DFT results

* In₂IClBr₄ (space group P1): MACE-MPA-0+D3(BJ) (machine-learned potential) bulk modulus 10 GPa
* Cd₂ScGe (space group P4/mmm): PET-OMat-S (machine-learned potential) bulk modulus 66 GPa
* CaAuInGa (space group C2/m): PET-OMat-S (machine-learned potential) bulk modulus 56 GPa
* Te (space group P3₁21), external pressure of 0.5 GPa: DFT-r2SCAN bulk modulus 21 GPa; vs experiment: Te (P3121) at ambient pressure: bulk modulus = 23 GPa (298 K, isothermal)